DFT results

Crystal	Symmetry	Case	Method	Plasma energy of the conductivity under 0.5 eV by DMFT [eV]
orthorhombic DyTcFe	Imma, No. 74	-	r2SCAN+DMFT at 600 K with a fixed double counting, paramagnetic, from the conductivity under 0.5 eV	4.77
MnSn2	I4/mcm	j: 0.2, double counting: fixed, bands: r2scan, kelvin: 600, wavelength: 5000	r2SCAN+DMFT at 600 K with J = 0.2 eV and a fixed double counting, paramagnetic, from the conductivity under 0.5 eV	3.82